α-cristobalite SiO2(101) surface with 4.9 single silanol groups per nm², band of the O-H stretch of OH bonded to Hf (the 2nd highest in wavenumber of 3 such; one mode per cell) at the reacting site after the step O-HfCl(OH)2* + H2O → O-Hf(OH)3* + HCl (earlier: HfCl4 binds at O-H and loses Cl as HCl, then H2O replaces the grafted group's Cl with OH, releasing HCl (twice)), 1.6 nm² cell by r2SCAN+rVV10 (remark: not checked against measurements; the product may have lower forms) → per-cell infrared absorption intensity for light polarized normal to the surface 0.4 km/mol